First-principles data

AgMnSe₂O₈ in C2/m
functional: r²SCAN + spin-orbit coupling
Mn orbital moment for magnetization along [−0.19 0.11 1]: -0.020 Bohr magnetons

Ba₃BO₃As in P6₃/mmc, N atom occupying an O lattice site, at the defect's most favorable μ limit
functional: r²SCAN with HSE06 band edges
remark: further charges may be stable
formation energy ΔEf with the Fermi level at the center of the bandgap: 0.73 eV

Cr₂Al₃Y₃O₁₂ in Ia3̄d, 600 K
functional: r²SCAN+U
percentage contribution of four-phonon processes to the scattering of heat-carrying phonons: 7
percentage of κ_lat carried by phonon coherences: 25

ZnPd₂IrSc₄ in R3̄m, 193Ir Mössbauer effect
functional: r2SCAN meta-GGA
ΔEQ(Ir): 0.35 mm/s
Vzz(Ir): 2.26 ×10²¹ V/m²
quadrupole asymmetry parameter for iridium: 0.00

BaNiScS3 in P-1
functional: r²SCAN shifted to the HSE06 gap
direct contribution to the absorption coefficient at 589 nm: 8.8 per μm

Eu2SiS4 in P21/m
functional: r²SCAN+U
θCW: 1.2 K

ordered Mg₀.₂Zn₀.₈Te in P3m1
functional: HSE06 + spin-orbit coupling
thermopower S (undoped, a direction, 900 K): -720 uV/K
undoped thermopower at 900 K with ∇T along c: -1034 uV/K

a-Al₀.₈Si₀.₂O₀.₆₄N₀.₆₄/InGaAs₂ heterojunction
functional: r2SCAN meta-GGA
remark: a learned potential made the glass; this method failed its lab check
insulator mass density ρ: 2.888 g/cm³
electronic dielectric constant of the gate insulator: 3.336

Wadsley–Roth Nb₉O₂₅P in I4̄, W atom occupying a Nb lattice site, 2a site at x = 0, y = 0, z = 0, growth conditions giving the lowest defect formation energy
functional: r²SCAN with HSE06 band edges
remark: By its imaginary polar vibration the perfect crystal would distort at 0 K, and these numbers are for the undistorted form
ΔEf(q = +1) with the Fermi energy at the VBM: -3.24 eV

IrRuSrGe₂ in I4̄m2
functional: r2SCAN meta-GGA
Vzz(Ru): 2.30 ×10²¹ V/m²

FrTaSiS5 in P-1
functional: r²SCAN+rVV10 shifted to the HSE06 gap
direct contribution to the absorption coefficient at 589 nm: 12 per μm

SnNi₅La in P6₃/mmc, neutral La vacancy defect, 2c site (1/3, 2/3, 0.25), La-rich conditions
functional: r2SCAN meta-GGA
remark: ends as Ni on La's site, 4.9 Å from a vacancy of Ni
change in net magnetisation: 2.8 Bohr magnetons

Al2O3 in Pbcn, Mn on Al's site, in the growth that favours it most
functional: r²SCAN with HSE06 band edges
remark: further charges may be stable
formation energy ΔEf with the Fermi level at the center of the bandgap: 0.83 eV

Ba2YF8 in C2/m
functional: HSE06 hybrid DFT
calculated E_gap: 0.12 eV

PtV₃Hf₂ in R3̄m
functional: r2SCAN meta-GGA
lowest plasmon excitation energy: 17.98 eV

Fe2PdO in Cm
functional: r2SCAN meta-GGA
mean atomic volume: 13.0 Å^3/atom